First-principles data

PBEsol run on C15 Co2Nb, Cr-for-Co substitution, sublattice concentration 1/16 finished: density of states within about 0.4 eV of the Fermi level = 1.457 states/eV per atom